At the HSE06 on r2SCAN+rVV10 geometries level, a free-standing (-111) film of 3 cation layers cut from monoclinic (P21/c) HfO2 (bare) (remark: not checked against measurements; the k-mesh can miss a band edge) shows a χ (bulk CBM, two-surface average) of 2.31 eV.
At the HSE06 on r2SCAN+rVV10 geometries level, a free-standing (110) film of 6 cation layers cut from tetragonal (P42/nmc) ZrO2 (indexed on a 3.6 × 3.6 × 5.2 Å cell, with 1 HF taken up on each face per 26 Å² cell) (remark: not checked against measurements; it may have no barrier to the lower form; sensitive to the arrangement of H; only metastable; the k-mesh can miss a band edge) shows a χ (bulk CBM, two-surface average) of 3.12 eV.
According to one-shot HSE06 on r2SCAN+rVV10 orbitals and geometries, a vacuum-separated Hf₀.₅Zr₀.₅O₂ (011) slab containing 8 cation layers and constructed from the monoclinic structure (space group P21/c) (Hf/Zr/Hf/Zr plane sequence, 3 O replaced per side per 38 Å² cell, with 2 F for every O removed) (remark: not checked against measurements; the k-mesh can miss a band edge) has a bulk-referenced EA on the higher-vacuum-level side of the slab of 4.96 eV and an electron affinity E_vac − EC (bulk EC, lower of the two faces' vacuum levels) of 4.90 eV.